Calculated properties

formula & symmetry & case & theory & remark & result \\
\hline
TaRh2Zn & I4/mmm & - & DFT-PBEsol & - & average DOS within approximately ±0.4 eV of the Fermi level 0.329 states/eV per atom \\
(010)-oriented double perovskite calcium magnesium tungstate surface & - & 5.6 Å film & GAM & - & EA 1.97 eV \\
TaWMoSi6 & I4mm & (110) surface, 6.8 Å film & rev-vdW-DF2 & doubtful: it includes the strain energy of another functional's geometry & surface formation energy 2.50 J/m2 \\
(010)-oriented ordered Ge₀.₇₅Si₀.₂₅ surface & No. 26 & 20.6 Å film, hydrogen-capped & rMS-RPBEl & - & VBM depth below vacuum 4.18 eV \\